Simulation summary

- a-InGaZnO4 (low density, 4.75 g/cc), O atom (bonded to 2 In and 1 Ga; 3.97 Å from the defect) at interstitial H (charge -1; as a hydroxyl; nearest metals Zn at 2.5 Å, In at 2.9 Å, Ga at 3.3 Å, Ga at 3.4 Å and Zn at 3.6 Å): r²SCAN (remark: not checked against measurements; a learned potential made the glass; it may ionize in a larger cell; metals trap two of the electrons, and in HSE06 such forms are almost never as stable as charge +1; without the cell's charged background, about 0.2 eV higher per unit of positive charge; with the core hole its sign may differ) initial-state O 1s core-level binding energy shift relative to the O average in the defect-free film -0.23 eV, initial-state O 1s core-level shift (CLS) from the same atom's binding energy in the pristine structure -0.04 eV